First-principles data

Cu8P (I4/mmm) / TM / density of states within about 0.2 eV of the Fermi energy 0.323 states/eV per atom
CuNiMo (P-6m2), (11-20) surface, thickness t = 6.1 Å / HISS / density of states within about 0.2 eV of the Fermi energy 0.676 states/eV per atom
ZnSc2 (I4/mmm), (100) surface, thickness t = 9.8 Å / DFT (r2SCAN) / density of states within about 0.2 eV of the Fermi energy 1.239 states/eV per atom
Rh3Mg2Ge2 (R-3m) / hybrid DFT (HSE06) / density of states within about 0.2 eV of the Fermi energy 0.389 states/eV per atom